Computed values

PBEsol predicts that K6AgAuO2 [P-6m2] (remark: without LO-TO splitting) has a highest zone-center phonon frequency of 383 cm⁻¹.
EAM (force field) gives TiPt6Pd [P4/mmm, No. 123] (ε_biax = +1% in the (001) plane) a volume of 15.3 Å³ per atom.